LAK on r2SCAN geometries predicts that an O vacancy (charge +1; the missing O was bonded to 1 In and 2 Ga; nearest metals Ga at 2.2 Å, In at 2.3 Å, Ga at 2.9 Å, In at 2.9 Å and Zn at 3.6 Å) in InGaZnO4 (amorphous) (remark: not checked against measurements; a learned potential made the glass; this form is never the stable one in HSE06) has an RMS field spread σ_B of the whole In, Ga and H EPR hyperfine pattern about its center of gravity of 182.2 mT, an RMS field spread σ_B of the whole In, Ga and H EPR hyperfine pattern about its center of gravity (largest single-nucleus contribution excluded) of 49.6 mT and a spin delocalization (participation ratio, fraction of the ~170-atom cell) of 0.053.